TiAl (titanium aluminide) (P4/mmm), cleavage fracture on (001) planes, L10 structure; r²SCAN (remark: this method missed its lab check; r2SCAN probably overstates the clean faces' magnetism; leaves out plastic flow and lattice trapping); minimum Griffith mode-I fracture toughness over crack-front directions 0.93 MPa m^0.5; ideally brittle (Griffith) mode I toughness, maximised over crack front orientation 0.95 MPa m^0.5
Ir self-diffusion along the coincidence interface of Ir(111) with TiN(001), matched at 16:11 surface cells, rotated by 4.3°, TiN strained by 3.6% and 0.3%; PBEsol (remark: the same calculation in r2SCAN missed its lab check; an idealized interface); Em of the Ir vacancy along [-101] 1.37 eV; Em of the Ir vacancy along [1-21] 1.37 eV; Em of the Ir self-interstitial along [-101] 1.57 eV; Em of the Ir self-interstitial along [1-21] 1.57 eV
a-InGaZnO4 surface, no adsorbates, etch step (*Cl)(*O)2ZnCl → the surface without it + ZnCl2(g) (ZnCl2 leaving; once the site has reacted with 2 HCl), 1.16 nm² cell; RPBE//r2SCAN+rVV10 (remark: not checked against measurements; one patch of a glass that a learned potential made; other bonds change too); E_rxn to the isolated products 0.36 eV
CH3CH2CH3 on the (111) surface of copper; detailed balance with unit sticking on r2SCAN+rVV10//rev-vdW-DF2 (remark: the same calculation in rev-vdW-DF2 missed its lab check on binding energies); common logarithm of the desorption rate coefficient k_des in s⁻¹ at 200 °C 11.0; common logarithm of the desorption rate coefficient k_des in s⁻¹ at 300 °C 11.6; common logarithm of the desorption rate coefficient k_des in s⁻¹ at 400 °C 12.0
a-Si3N4 surface at coverages of 4.3 nm⁻² for NH2 and 4.3 nm⁻² for NH, F atom (bonded to Si of the surface) of reacted MoF6 (split into F5Mo (on N) and F (on Si)), coverage 0.86 per nm²; r2SCAN+rVV10 (remark: one small patch, and a learned potential made the glass; the surface is metastable, as it has a lower form; other products may be lower); r(F_ads–Si_surf) 1.60 Å; height z (z = 0 at the top heavy atom of the adsorbate-free surface) -0.1 Å
amorphous In-Ga-Zn oxide (In:Ga:Zn = 1:3:6), O atom (bonded to 2 Ga and 1 Zn at 1.84 to 2.02 Å), defect-free, quenched sample 3; HSE06 on r2SCAN geometries (remark: such values missed their lab check; a learned potential made the glass); nuclear quadrupole coupling constant C_Q of ¹⁷O 5.62 MHz
gas-phase reaction SiH3(NSi2H6) + H2O → SiH2(NSi2H6)(OH) + H2, NSi2H6: disilylamido; r2SCAN-D4//PBE0-D3(BJ) (remark: not checked against measurements; the barrier from the reactants' complex may be much higher); one-step barrier height in enthalpy at 298 K with respect to the free reactants 113.8 kJ/mol
non-crystalline In–Ga–Zn oxide with [In]:[Ga]:[Zn] = 4:1:1, In atom (bonded to 6 O; 3.93 Å from the defect) at an O vacancy (charge +2; the missing O was bonded to 3 In and 1 Zn; nearest metals In at 2.4 Å, In at 2.4 Å, In at 2.5 Å, Zn at 2.5 Å and Zn at 3.2 Å); LAK on r2SCAN geometries (remark: such values missed their lab check, which had only other elements; a learned potential made the glass); indium-115 quadrupolar coupling C_Q 179 MHz
cubic titanium carbide; PBEsol (remark: not checked against measurements); ρ₀λ product (constant mean free path approximation) 23.4 ×10⁻¹⁶ Ω m²
one Co atom on free-standing pristine monolayer 1H-WSe2, at 4% biaxial tension, at the transition state for passing through; r2SCAN+rVV10; atom–sheet distance, measured from the sheet's mid-plane 1.90 Å; net Bader charge of Co 0.27 e; Hirshfeld atomic spin moment, Co 1.17 μ_B; total magnetic moment 1 μ_B; shortest Co-W distance 2.19 Å; shortest Co-Se distance 2.21 Å
[CrCl(OH)2(H2O)3]⁰(aq), octahedral, quartet; ωB97M-V/SMD//B3LYP-D4 with 12 explicit outer waters; total intrinsic atomic orbital (IAO) charge on the outer waters 0.03 e
Si–N scission reaction between F⁻ and a water-solvated silicon nitride cluster (Si(OH)3-NHSiH3), no further explicit waters, etchant at 1 mol/L, associative path; LC-ωPBE-D3(BJ)/SMD//B3LYP-D4 (remark: this method missed its lab check; with so few waters the separated reactants lie too high, so the etchant seems too reactive; ωB97M-V's Si-N barriers are far below those from measured etch rates); Gibbs free energy of activation ΔG‡ at 25 °C for the greatest climb from the reactants or any previously reached minimum 86.0 kJ/mol; per-bond log10 TST rate (rate in s⁻¹) for 1 M etchant at T = 25 °C -2.3